DFT results

| compound | symmetry | theory | shear modulus (Hill average) [GPa] | Young's modulus (Hill average) [GPa] | highest zone-centre vibration of the computed cell [cm⁻¹] | energy of mixing from Ni3Sb and Ni3Bi in the I4/mmm structure [meV/atom] | Poisson's ratio (Hill average) | longitudinal speed of sound in a polycrystal [km/s] |
|---|---|---|---|---|---|---|---|---|
| BiNi6Sb | Cmmm | MACE-MPA-0 (machine-learned potential) | 48.20 | 130.2 | 215.0 | 0.652 | 0.350 | 4.436 |